hybrid DFT (HSE06) predicts that Pb5Sn2S7 [C2/m] (external pressure of 2 GPa) has a theoretical E_gap of 0.29 eV.
hybrid DFT (HSE06) gives MnNiCu5 [Cm] (remark: not the ground state; doubtful: it includes the strain energy of another functional's geometry) a formation energy from the elements of 0.09 eV atom⁻¹.
r²SCAN+D3(BJ) gives C4H9NO2Se [P-1] (uniaxially strained by +1% along [010], zero transverse strain) (remark: doubtful) a CBM effective mass of 2.56 mₑ.
LC-ωPBE predicts that PbWO4 [I41/a] (in the CaWO4 lattice) has a theoretical direct gap Eg,dir of 8.271 eV. When unstrained PbWO4 (scheelite, I41/a) is measured, the band gap is 3.9 eV.
MVS predicts that Ni2Ag2Sn3 [Amm2] has a theoretical E_gap of 0.00 eV.
DFT (LDA) predicts that Tl2SCl4Br2 [I4/mmm] has an elastic stiffness constant C33 of 53.24 GPa, an elastic stiffness constant C44 of 21.29 GPa, a VRH Poisson's ratio of 0.312, a longitudinal sound speed in the polycrystalline material of 3.192 km/s, an aggregate shear-wave velocity VS of 1.668 km/s and an elastic Debye temperature θD of 193.4 K.
rev-vdW-DF2 predicts that SnSiTe3 [P-31m] (ε_biax = +1.5% in the (0001) plane) has a theoretical E_gap of 0.00 eV.
HISS gives Ti5Al2C3 MAX phase ([11-20] axis strained uniaxially by -1%) an atomic volume of 12.8 Å^3/atom.